Calculated properties

clean (0001) surface of ruthenium, reaction SiH4 → SiH3* + H*, simulation cell cross-section 1.01 nm²
functional: optB88-vdW//r2SCAN+rVV10
remark: not checked against measurements; other bonds change too
reaction energy (from the separated reactants to the adsorbed products): -2.69 eV